Computed values

Crystal  Space group  Method  Result
tetragonal In4SnTe3  I4/mcm, No. 140  HSE06  calculated bandgap 0.00 eV
orthorhombic Sc2Nb3Ge3  Amm2, No. 38  r2SCAN  shortest Nb–Ge bond length 2.67 Å; shortest Sc–Ge bond length 2.67 Å; NN Nb–Nb separation 2.71 Å
monoclinic Cs3Fe2Cl8  C2/m, No. 12  r2SCAN+U+rVV10  volume per atom 32.0 Å3/atom
hexagonal Hf6ZnIn2  P-62m, No. 189  r2SCAN  plasma energy 3.87 eV; square root of the mean-square Fermi velocity 4.11 ×10⁵ m/s; electrical resistivity times electron MFP 14.0 ×10⁻¹⁶ Ω m²; ħω_p,min 1.68 eV; Drude plasma energy (maximum over directions) 6.27 eV; electrical resistivity times electron mean free path (ρ·λ) for transport along the best axis 5.50 ×10⁻¹⁶ Ω m²
orthorhombic In3AsS2  Immm, No. 71  r2SCAN  unscreened Drude plasma energy 5.18 eV; minimum unscreened ħω_p over polarizations 4.34 eV; lowest plasmon frequency 2.00 eV; optical transparency window width ΔE above the plasmon 0.00 eV; opaque-surface solar absorptance α_sol 46 %; visible transmittance T_vis at a film thickness of 10 nm 62 %
tetragonal HfTi3Sb2  I4mm, No. 107  r2SCAN  5d-projected local density of states at the Fermi level per eV per hafnium atom 0.52; 3d-projected local density of states at the Fermi level per eV per titanium atom 1.06; 5s-projected local density of states at the Fermi level per eV per antimony atom 0.004; 5p-projected local density of states at the Fermi level per eV per antimony atom 0.061
monoclinic Sr3Ni4Ir2  C2/m, No. 12  r2SCAN  elastic modulus c44 48.2 GPa; elastic modulus c55 21.4 GPa; elastic modulus c66 22.5 GPa; elastic modulus c15 -16.9 GPa; elastic modulus c25 10.2 GPa; elastic modulus c35 4.3 GPa
RhAg2Zn3  Cmmm  r2SCAN  volume-normalised absorption cross-section of a small spherical particle in water over 400–700 nm 24 μm²/μm³; volume-normalised absorption cross-section of a small spherical particle in water over 700–1350 nm 4.1 μm²/μm³
tetragonal TiPd6Te  P4/mmm, No. 123  r2SCAN  reflectance (λ = 450 nm) 58 %; reflectance (λ = 550 nm) 60 %; reflectance (λ = 633 nm) 60 %; reflectance (λ = 650 nm) 60 %
Y3Rh9Sn3Si2  P-62m  r2SCAN  volume per atom 16.9 Å3/atom
Zr2CrNiIr2Al2  P-4m2  r2SCAN  volume per atom 15.6 Å3/atom
orthorhombic Ti5Sn2As2  Cmce, No. 64  r2SCAN  plasma energy 1.70 eV; square root of the mean-square Fermi velocity 2.30 ×10⁵ m/s; electrical resistivity times electron MFP 42.9 ×10⁻¹⁶ Ω m²; ħω_p,min 1.61 eV; Drude plasma energy (maximum over directions) 1.76 eV; electrical resistivity times electron mean free path (ρ·λ) for transport along the best axis 37.8 ×10⁻¹⁶ Ω m²